Computed values

1. SnMoS2Se2 [P3m1, No. 156]: rev-vdW-DF2 energy of formation -0.40 eV per atom
2. Cs2PbMgBr6 [P4/mmm, No. 123]: PET-OMat-S (machine-learned potential) (remark: without LO-TO splitting) top optical phonon 272 cm⁻¹
3. ordered Al0.5Ga0.5As [P-4m2, No. 115], cell parameters taken from AlGaP2: PBEsol+D3 (remark: without LO-TO splitting) top optical phonon 419 cm⁻¹
4. Ta3VN4O4 [Cm, No. 8]: CHGNet 0.3.0 (machine-learned potential) lowest optical phonon at the zone centre (negative if imaginary) -50.74 cm⁻¹
5. TaTiRe2 [P2/m, No. 10]: PBE shortest distance from Ti to its first shell of neighbours 2.683 Å, longest distance from Ti to its first shell of neighbours 2.783 Å
6. GaAl5N6 [P3m1]: PBE+D3(BJ) calculated smallest direct gap 3.323 eV
7. SnSi2CGe2 [Imm2], +0.8% uniaxial strain along [010]: PBE density of states within about 0.2 eV of the Fermi level 0.014 states/eV per atom, energy relative to the unstrained cell 0.632 meV/atom, uniaxial stress, positive in tension 1.281 GPa
8. TaMoSe3Te [P3m1, No. 156]: rev-vdW-DF2 lattice constant a 3.431 Å, lattice constant c 13.23 Å, density 7.897 g/cm³, mean distance to the nearest neighbour 2.609 Å, shortest distance from Se to its first shell of neighbours 2.567 Å, longest distance from Se to its first shell of neighbours 2.581 Å
9. hcp Co [P63/mmc]: WC (remark: doubtful) density of states within about 0.2 eV of the Fermi level 0.817 states/eV per atom, spin polarisation near the Fermi level -54.61 %
10. NbAs [P63/mmc, No. 194]: PBEsol lowest optical phonon at the zone centre (negative if imaginary) 190.5 cm⁻¹
11. MnB2 [P6/mmm, No. 191], +0.8% biaxial strain parallel to (0001): r²SCAN net moment 0.00 μB per atom [lab value: unstrained MnB2 (AlB2 type, P6/mmm): saturation moment per atom 0.0633 μB]
12. MoSe2, two-dimensional structure: PBEsol+SOC ionization potential 5.29 eV
13. In2SiF6 [Fm-3m, No. 225]: LDA energy of formation -2.67 eV per atom
14. spinel CdGa2O4 [Fd-3m], +2% uniaxial strain along [110]: PBE energy relative to the unstrained cell 1.898 meV/atom, uniaxial stress, positive in tension 2.978 GPa
15. GaAl2As2Sb [P3m1, No. 156]: r²SCAN calculated smallest direct gap 0.401 eV
16. ZrVN2 [P-3m1, No. 164], (0001)-plane biaxial strain: -4.5%, cell clamped out of plane: SevenNet-l3i5 (machine-learned potential) lowest optical phonon at the zone centre (negative if imaginary) 165.1 cm⁻¹